First-principles data

| compound | symmetry | method | min. optical phonon freq. at Γ (imag. as negative) [1/cm] |
|---|---|---|---|
| RbAgPo | P4/nmm, No. 129 | PET-MAD-S 1.6 (machine-learned potential) | 24.95 |